DFT results

ωB97M-V/SMD//B3LYP-D4 with no outer waters run on aqueous [Cd(CH2N5)(H2O)5]⁺, distorted octahedral, singlet, ligand bound by 1 ring N; ligand, in any protonation state: 5-aminotetrazolate finished: Cd-N(ring) bond order (Wiberg) = 0.19, lowest Cd–OH2 Wiberg bond index = 0.09, WBI_max(Cd–OH₂) = 0.12